Computed values

compound; space group; system; theory; total spin magnetic moment of the cell [Bohr magnetons]; largest local spin magnetic moment μ_spin [Bohr magnetons]
MnIr2Co; P4/mmm; neutral Mn vacancy, 32-atom cell; HSE06 hybrid DFT; 41.39; 3.913